According to r2SCAN+rVV10, monoclinic C6H6AgBF4N4 in No. 7 has a K/G of 2.69, a longitudinal speed of sound of 3.25 km s⁻¹, a shear-wave speed c_s of 1.62 km s⁻¹, a v_m of 1.82 km s⁻¹, a Debye characteristic temperature of 248 K and a minimum phonon thermal conductivity of 0.76 W/mK.
At the HSE06 level, monoclinic La2ScTiO6 in No. 14 shows a maximum magnitude of the atomic-sphere moment μ(Ti) of 0.67 μ_B.
At the r2SCAN+U level, triclinic Fe10O11 in No. 2 shows a stiffness coefficient c24 of -19.5 GPa, a stiffness coefficient c25 of 3.5 GPa, a stiffness coefficient c26 of 3.7 GPa, a stiffness coefficient c34 of -0.3 GPa, a stiffness coefficient c35 of 3.5 GPa and a stiffness coefficient c36 of 9.3 GPa.
At the r2SCAN level, tetragonal Co2Pd in No. 139 shows a PDOS(E_F) of cobalt 3d orbitals per eV per atom of Co of 0.83 and a PDOS(E_F) of palladium 4d orbitals per eV per atom of Pd of 0.39.
At the r2SCAN+rVV10 level, orthorhombic SrSnOSe in No. 62 shows a hole effective mass along the c axis of 0.45 mₑ, an effective mass of holes in the a direction of 1.3 mₑ and a hole effective mass along [010] of 1.9 mₑ.
At the r2SCAN+rVV10 level, rhombohedral Li2PbSnCl6 in No. 146 shows a NN Li–Cl separation of 2.44 Å, a NN Sn–Cl separation of 2.71 Å and a NN Pb–Cl separation of 2.82 Å.
At the r2SCAN+rVV10 level, tetragonal Fr2NbI2Br4 in No. 139 shows an opposite-spin valence band edge below the VBM of 1.26 eV and a spin splitting between the conduction band edges of 0.46 eV.
According to r2SCAN+U, rhombohedral YFeF6 in No. 148 has an in-plane (ab) hole effective mass of 18 mₑ.
According to r2SCAN, rhombohedral BaIrCuZn in No. 160 has an ε_2^inter(0.5 eV) of 18, an ε_2^inter(0.75 eV) of 12, an ε_2^inter(1 eV) of 27, an ε_2^inter(1.25 eV) of 24, an ε_2^inter(1.5 eV) of 17 and an ε_2^inter(2 eV) of 15.
At the r2SCAN+rVV10 level, tetragonal YTe2 in No. 129 shows a λ_dip (reflectance) of 570 nm and a reflectivity at the bottom of the spectral dip of 26 %.
According to r2SCAN, tetragonal CaVNiP2 in No. 119 has a V magnetic moment of 1.13 μ_B, a Ni magnetic moment of -0.16 μ_B and a P magnetic moment of -0.07 μ_B.
At the r2SCAN level, tetragonal Ti4Nb4Rh in No. 139 shows a ρλ along the worst axis of 14.9 ×10⁻¹⁶ Ω m².
At the r2SCAN level, tetragonal BaZn11 in No. 141 shows a Zn–Zn nearest-neighbor distance of 2.59 Å and a NN Ba–Zn separation of 3.36 Å.
According to r2SCAN, rhombohedral Y4PtZn2Al in No. 166 has an ε_2^inter(3 eV) of 14 and an ε_2^inter(5 eV) of 6.4.
At the r2SCAN level, rhombohedral Ni3Ge2 in No. 166 shows a mean Bader charge on nickel atoms of -0.12 e and a mean Bader charge on germanium atoms of 0.19 e.
At the r2SCAN level, orthorhombic RhPdSn in No. 62 shows a Sn 5p orbital occupancy per atom of 2.5 and an occupied Sn 5p band center relative to the Fermi level of -4.11 eV.
According to r2SCAN, rhombohedral La3Co7Ni2 in No. 166 has a PDOS(E_F) of lanthanum 5d orbitals per eV per atom of La of 0.18, a PDOS(E_F) of lanthanum 4f orbitals per eV per atom of La of 0.038, a PDOS(E_F) of cobalt 3d orbitals per eV per atom of Co of 0.30 and a PDOS(E_F) of nickel 3d orbitals per eV per atom of Ni of 0.19.
At the r2SCAN+U level, Sr3Mn2PuO9 in C2/m shows a heat of formation of -2.82 eV per atom.
At the r2SCAN+U level, monoclinic LaCoF5 in No. 15 shows a magnetization M of 0.00 μB/atom.
According to r2SCAN, Sr2ScPd4Sn3 in P-4m2 has a bandgap calculated with spin–orbit coupling (SOC) of 0.00 eV.
At the r2SCAN+rVV10 shifted to the HSE06 gap level, triclinic C12H5Cl2N5O7 in No. 2 shows a real part of the refractive index at 589 nm with the electric field 62° off the a axis of 1.68, a real part of the refractive index at 589 nm with the electric field 29° off the a axis of 2.08 and a refractive index (589 nm, 28° from c) of 2.42.
At the r2SCAN+U level, AcGeMoO6 in P312 shows an unsigned on-site spin magnetic moment (Mo, w/ SOC) of 0.56 μ_B.
At the r2SCAN level, triclinic zinc hydroxide phosphate in No. 2 shows a stiffness coefficient c24 of -1.2 GPa, a stiffness coefficient c25 of 17.7 GPa, a stiffness coefficient c26 of 6.3 GPa, a stiffness coefficient c34 of -1.6 GPa, a stiffness coefficient c35 of 20.9 GPa and a stiffness coefficient c36 of 9.4 GPa.
At the r2SCAN with spin–orbit coupling level, rhombohedral NaCu2SbCl6 in No. 148 shows a spin splitting ΔE_VB of 0.00 meV, a valence-band spin-splitting coefficient α of 0.00 eV Å, a spin splitting of the conduction band of 0.00 meV and a conduction-band spin-splitting coefficient α of 0.00 eV Å.